DFT results

Task: estimate the DFT-r2SCAN result for CaTi4SnGe2O12 (Pmmn).
Answer: calculated Eg^dir 2.00 eV

Task: estimate the rev-vdW-DF2 result for CaMo2SiO4(PO4)2 (C2/c).
Answer: formation energy from the elements -2.36 eV/atom

Q: What does DFT-r2SCAN give for Mo3Re2C (P4132)?
A: The theoretical density is 13.59 g/cm3, the ΔE vs. competing phases is 82 meV/atom, the crystal binding energy relative to isolated atoms is 6.59 eV/atom and the total density of states (TDOS) at EF is 0.80 per eV per atom.

Task: estimate the DFT-r2SCAN result for Rb2Zn2ThSeS4 (Cmc21).
Answer: shear modulus 15 GPa and E 37 GPa